Calculated properties

Task: estimate the DFT-LDA result for TiWAlC (space group P3̄m1, no. 164) (constrained to the TiCrAlC lattice).
Answer: average DOS within approximately ±0.2 eV of the Fermi level 0.309 states/eV per atom

Q: What does PET-OMat-S (machine-learned potential) give for Ta₇W₅ (space group Cmmm, no. 65)?
A: The Hill-averaged shear modulus G_H is 62.99 GPa, the VRH Young's modulus is 172.7 GPa, the Poisson's ratio (Voigt–Reuss–Hill average) is 0.370, the v_L (polycrystal) is 4.182 km/s, the aggregate shear-wave velocity V_S is 1.897 km/s and the θ_D from elastic constants is 246.3 K.

Task: estimate the DFT (PBEsol) result for ordered InP₀.₂As₀.₈ (space group Imm2, no. 44).
Answer: Hill-averaged shear modulus G_H 27.48 GPa, VRH Young's modulus 71.12 GPa, Poisson's ratio (Voigt–Reuss–Hill average) 0.294, Vickers hardness predicted by an empirical model 4.150 GPa, v_L (polycrystal) 4.164 km/s and aggregate shear-wave velocity V_S 2.249 km/s

Q: What does DFT (PBEsol) give for KVCl₆ (space group F4̄3m, no. 216) (under uniaxial strain of -1% in the [111] direction)?
A: The volume per atom is 27.3 Å^3/atom.